[HSE06+D3(BJ)//r2SCAN+rVV10] Co_4 on fully CH3-terminated Si(111) (one CH3 on each top Si atom), best structure from the search, no reaction with the substrate (remark: the same calculation in r2SCAN+rVV10 missed its lab check; may include a change of the surface itself; an atom lies within the surface; rests on an intact structure that is metastable against reacting with the surface; the program warned about an electronic state): E_bind per atom, free-atom reference (positive = stable) = 1.83 eV, E_2 + E_2 − EN (adsorbed clusters, N the total number of atoms) = -1.91 eV
[DD-PBE0] nitrogen substituting for oxygen in amorphous indium gallium oxide with In:Ga = 1:5, at an O site with original Ga–O bond lengths of 1.83, 1.95 and 1.95 Å, EF at the CBM, referenced to ½N2 and ½O2 (remark: a learned potential made the glass; not checked against measurements, and a related check on crystals missed; one site in one model): formation energy at charge +1 = 6.19 eV, formation energy at charge -1 = 3.60 eV
[rev-vdW-DF2//r2SCAN+rVV10] clean Ru(0001), reaction AlCl3 → AlCl2* + Cl* at a full inhibitor layer of aniline (bound by aniline → C6H6N* + ½ H2; 1.9 per nm²), in-plane cell area 1.57 nm² (remark: not checked against measurements; an unconfirmed saddle): apparent activation energy relative to the separated reactants = -2.35 eV, barrier height measured from the adsorbed state = 0.13 eV, increase in TS energy caused by the inhibitor, relative to the uninhibited surface, each at its best site = -0.09 eV
[binary-encounter-Bethe (BEB) theory on Hartree-Fock orbitals with an ωB97M-V threshold] gaseous RuCpMe, name: (cyclopentadienyl)(methyl)ruthenium (remark: not checked against measurements; Hartree-Fock's electronic state may differ from DFT's): electron-impact TICS at 50 eV = 19.0 Å², electron-impact TICS at 70 eV = 20.0 Å², electron-impact TICS at 100 eV = 19.4 Å², electron-impact TICS at 200 eV = 15.5 Å², electron-impact TICS at 500 eV = 9.12 Å², electron-impact TICS at 1000 eV = 5.54 Å²